Simulation summary

According to r²SCAN on r²SCAN+rVV10 geometries, a surface Co atom (bonded to H and 9 Co, and to Si of the adsorbate; 0.1 Å above the adsorbate-free surface's top heavy atom; one of 2 alike) beside the adsorbed product of the step SiH3(NiPr2) → SiH3* + NiPr2* on pristine Co(0001) (coverage 1.19 per nm²) (remark: the product may have lower forms) has a Q_Bader of Co (ground state) of -0.04 e, a Co Bader charge (core-hole state, incl. hole charge) of -0.11 e, a Co atomic spin moment (ground state) of 1.53 μB and a local spin magnetic moment on Co in the core-hole state of 0.37 μB. According to r²SCAN, an extra Co atom in hydrogenated amorphous carbon (a-C:H) with 36% H (charge 0, mean over cells) (remark: the glass is a bond-switching model) has a Bader charge on the cobalt (Co) atom at the migration transition state of 0.61 e, a transition-state total magnetic moment for migration of 1 μB, a distance from Co to its nearest atom at the transition state of migration of 1.73 Å and a glass strain energy at the top of the migration barrier of 2.71 eV.